According to r2SCAN on HSE06 geometries, Mn on Si's site in beta-Si3N4 (P63/m) (charge -2, spin 5/2, about Cs symmetry, nucleus: N with 2 Si at 1.65 Å and 1 Mn at 1.98 Å, 1.98 Å from the atom with the most spin) has a quadrupole coupling eQVzz/h of ¹⁴N of 1.38 MHz and a net spin on the atom (in its Voronoi cell) of 0.093 electrons.

According to r2SCAN on HSE06 geometries, F at the N position paired with a vacant Ga site (F(N)–Va(Ga)) in hexagonal GaN (charge +2, spin 3/2, about Cs symmetry, nucleus: N with 4 Ga at 1.94 to 1.96 Å, 2.98 Å from the atom with the most spin, mean of 2 alike) (remark: a state with opposed spins is lower; the ground state is unsure) has a quadrupole coupling eQVzz/h of ¹⁴N of 0.19 MHz and a net spin on the atom (in its Voronoi cell) of 0.052 electrons.